Computed values

| compound | method | remark | result |
|---|---|---|---|
| Ni/W(110) (single adatom) | transition-state theory on RPBE with r²SCAN+rVV10's prefactor | the same calculation in r2SCAN+rVV10 missed its lab check on barriers | rate constant k<sub>hop</sub>(25 °C) per path, easiest direction 34000 s⁻¹; rate constant k<sub>hop</sub>(100 °C) per path, easiest direction 1.1e+06 s⁻¹; rate constant k<sub>hop</sub>(250 °C) per path, easiest direction 5.4e+07 s⁻¹; rate constant k<sub>hop</sub>(400 °C) per path, easiest direction 4.7e+08 s⁻¹ |
| single Au adatom on Au(111) at −1.5% biaxial strain | transition-state theory on PBEsol with r²SCAN+rVV10's prefactor | not checked against measurements; only a scale, as the barrier is under 3 kT | rate constant k<sub>hop</sub>(250 °C) per path, easiest direction 9.7e+10 s⁻¹; rate constant k<sub>hop</sub>(400 °C) per path, easiest direction 1.7e+11 s⁻¹ |
| single adatom of In on a one-layer-thick MoS<sub>2</sub> sheet | transition-state theory on r²SCAN+rVV10 | this method missed its lab check on barriers; the saddle is unconfirmed; may depend on the cell and k-mesh; only a scale, as the barrier is under 3 kT | rate constant k<sub>hop</sub>(250 °C) per path, easiest direction 1.7e+11 s⁻¹; rate constant k<sub>hop</sub>(400 °C) per path, easiest direction 2.9e+11 s⁻¹ |
| Ce/Ag(111) (single adatom) | transition-state theory on PBEsol with r²SCAN+rVV10's prefactor | the same calculation in r2SCAN+rVV10 missed its lab check on barriers; only a scale, as the barrier is under 3 kT | rate constant k<sub>hop</sub>(25 °C) per path, easiest direction 3.4e+11 s⁻¹; rate constant k<sub>hop</sub>(100 °C) per path, easiest direction 4.1e+11 s⁻¹; rate constant k<sub>hop</sub>(250 °C) per path, easiest direction 5.1e+11 s⁻¹; rate constant k<sub>hop</sub>(400 °C) per path, easiest direction 5.8e+11 s⁻¹ |
| single Mo adatom on the Co(0001) surface whose outermost layer is one-quarter Ga | transition-state theory on r²SCAN+rVV10 with RPBE's prefactor | not checked against measurements; the added element's arrangement is assumed | rate constant k<sub>hop</sub>(25 °C) per path, easiest direction 190000 s⁻¹; rate constant k<sub>hop</sub>(100 °C) per path, easiest direction 6.2e+06 s⁻¹; rate constant k<sub>hop</sub>(250 °C) per path, easiest direction 3.3e+08 s⁻¹; rate constant k<sub>hop</sub>(400 °C) per path, easiest direction 3.1e+09 s⁻¹ |
| Mo adatom on pseudomorphic 2 ML Re/Ru(0001) | transition-state theory on RPBE with r²SCAN+rVV10's prefactor | not checked against measurements; the added element's arrangement is assumed | rate constant k<sub>hop</sub>(25 °C) per path, easiest direction 3.8e+06 s⁻¹; rate constant k<sub>hop</sub>(100 °C) per path, easiest direction 5.6e+07 s⁻¹; rate constant k<sub>hop</sub>(250 °C) per path, easiest direction 1.2e+09 s⁻¹; rate constant k<sub>hop</sub>(400 °C) per path, easiest direction 6.6e+09 s⁻¹ |
| single Ru adatom on the Mo(110) surface whose outermost layer is one-quarter In | transition-state theory on RPBE with r²SCAN+rVV10's prefactor | not checked against measurements; the added element's arrangement is assumed | rate constant k<sub>hop</sub>(25 °C) per path, easiest direction 1.7e-12 s⁻¹; rate constant k<sub>hop</sub>(100 °C) per path, easiest direction 1.1e-07 s⁻¹; rate constant k<sub>hop</sub>(250 °C) per path, easiest direction 0.035 s⁻¹; rate constant k<sub>hop</sub>(400 °C) per path, easiest direction 40 s⁻¹ |
| Ru/Mg(0001) (single adatom) | transition-state theory on PBEsol with r²SCAN+rVV10's prefactor | the same calculation in r2SCAN+rVV10 missed its lab check on barriers; the adatom is metastable, as it's lower once it enters or rearranges the surface; functionals disagree on its spin | rate constant k<sub>hop</sub>(25 °C) per path, easiest direction 6.4e+10 s⁻¹ |
| isolated Ir adatom on Cu(111) under 3% biaxial compressive strain | transition-state theory on PBEsol with r²SCAN+rVV10's prefactor | not checked against measurements | rate constant k<sub>hop</sub>(25 °C) per path, easiest direction 3e+10 s⁻¹; rate constant k<sub>hop</sub>(100 °C) per path, easiest direction 6.9e+10 s⁻¹ |
| F/Pd(111) (single adatom) | transition-state theory on r²SCAN+rVV10 with PBEsol's prefactor | this method missed its lab check on barriers; the slab's magnetism may be an artefact | rate constant k<sub>hop</sub>(25 °C) per path, easiest direction 8.2e+09 s⁻¹; rate constant k<sub>hop</sub>(100 °C) per path, easiest direction 3.3e+10 s⁻¹; rate constant k<sub>hop</sub>(250 °C) per path, easiest direction 1.6e+11 s⁻¹; rate constant k<sub>hop</sub>(400 °C) per path, easiest direction 3.9e+11 s⁻¹ |
| a single W adatom on Ta(110) | transition-state theory on r²SCAN+rVV10 | this method missed its lab check on barriers | rate constant k<sub>hop</sub>(25 °C) per path, easiest direction 0.11 s⁻¹; rate constant k<sub>hop</sub>(100 °C) per path, easiest direction 52 s⁻¹; rate constant k<sub>hop</sub>(250 °C) per path, easiest direction 58000 s⁻¹; rate constant k<sub>hop</sub>(400 °C) per path, easiest direction 2.8e+06 s⁻¹ |
| one Cu atom adsorbed on Si(111) with each topmost Si atom capped by a single H | transition-state theory on rev-vdW-DF2 with r²SCAN+rVV10's prefactor | the same calculation in r2SCAN+rVV10 missed its lab check on barriers; the adatom is metastable, as it's lower once it enters or rearranges the surface; only a scale, as the barrier is under 3 kT | rate constant k<sub>hop</sub>(25 °C) per path, easiest direction 2.2e+11 s⁻¹; rate constant k<sub>hop</sub>(100 °C) per path, easiest direction 3.7e+11 s⁻¹; rate constant k<sub>hop</sub>(250 °C) per path, easiest direction 6.6e+11 s⁻¹; rate constant k<sub>hop</sub>(400 °C) per path, easiest direction 9.1e+11 s⁻¹ |
| single Mo adatom on I-covered Ir(111) (θ_I = 0.25 ML) | transition-state theory on PBEsol | not checked against measurements; the adatom is metastable, as it's lower once it enters or rearranges the surface; the added element's arrangement is assumed; the prefactor is assumed, and may be tenfold off | rate constant k<sub>hop</sub>(25 °C) per path, easiest direction 1000 s⁻¹; rate constant k<sub>hop</sub>(100 °C) per path, easiest direction 120000 s⁻¹; rate constant k<sub>hop</sub>(250 °C) per path, easiest direction 2.9e+07 s⁻¹; rate constant k<sub>hop</sub>(400 °C) per path, easiest direction 6.5e+08 s⁻¹ |
| a single Ru adatom on Rh(111) under 1.5% of biaxial compression | transition-state theory on RPBE with PBEsol's prefactor | not checked against measurements; only a scale, as the barrier is under 3 kT | rate constant k<sub>hop</sub>(400 °C) per path, easiest direction 1.7e+11 s⁻¹ |
| lone Co ad-atom directly on AlN(10-10), with no layer in between | transition-state theory on PBEsol with r²SCAN+rVV10's prefactor | the same calculation in r2SCAN+rVV10 missed its lab check on barriers; assumes that the spin changes freely along the path; functionals disagree on its spin | rate constant k<sub>hop</sub>(25 °C) per path, easiest direction 13 s⁻¹; rate constant k<sub>hop</sub>(100 °C) per path, easiest direction 2400 s⁻¹; rate constant k<sub>hop</sub>(250 °C) per path, easiest direction 930000 s⁻¹; rate constant k<sub>hop</sub>(400 °C) per path, easiest direction 2.5e+07 s⁻¹ |
| single rhodium adatom on the (111) surface of TiN with a full monolayer of oxygen where the next nitrogen layer would be | transition-state theory on RPBE with r²SCAN+rVV10's prefactor | the same calculation in r2SCAN+rVV10 missed its lab check on barriers; an idealized termination | rate constant k<sub>hop</sub>(25 °C) per path, easiest direction 1e+10 s⁻¹; rate constant k<sub>hop</sub>(100 °C) per path, easiest direction 3.2e+10 s⁻¹; rate constant k<sub>hop</sub>(250 °C) per path, easiest direction 1.1e+11 s⁻¹ |
| single adatom of Mo on a one-layer-thick MoSe<sub>2</sub> sheet | transition-state theory on r²SCAN+rVV10 | this method missed its lab check on barriers; functionals disagree on its spin; only a scale, as the barrier is under 3 kT | rate constant k<sub>hop</sub>(400 °C) per path, easiest direction 2.1e+11 s⁻¹ |
| single Mn atom adsorbed on the pristine β-Mo<sub>2</sub>N(001) surface | transition-state theory on RPBE with rev-vdW-DF2's prefactor | the same calculation in r2SCAN+rVV10 missed its lab check on barriers | rate constant k<sub>hop</sub>(25 °C) per path, easiest direction 52000 s⁻¹; rate constant k<sub>hop</sub>(100 °C) per path, easiest direction 1.9e+06 s⁻¹; rate constant k<sub>hop</sub>(250 °C) per path, easiest direction 1.2e+08 s⁻¹; rate constant k<sub>hop</sub>(400 °C) per path, easiest direction 1.1e+09 s⁻¹ |
| isolated Rh_ad on θ-TaN(0001) (clean, Ta termination) | transition-state theory on r²SCAN+rVV10 with rev-vdW-DF2's prefactor | this method missed its lab check on barriers; the slab's magnetism may be an artefact | rate constant k<sub>hop</sub>(25 °C) per path, easiest direction 66000 s⁻¹; rate constant k<sub>hop</sub>(100 °C) per path, easiest direction 2.2e+06 s⁻¹; rate constant k<sub>hop</sub>(250 °C) per path, easiest direction 1.2e+08 s⁻¹; rate constant k<sub>hop</sub>(400 °C) per path, easiest direction 1.2e+09 s⁻¹ |
| Ta/Al(111) (single adatom) | transition-state theory on r²SCAN+rVV10 | this method missed its lab check on barriers; the prefactor is assumed, and may be tenfold off; only a scale, as the barrier is under 3 kT | rate constant k<sub>hop</sub>(400 °C) per path, easiest direction 1.3e+12 s⁻¹ |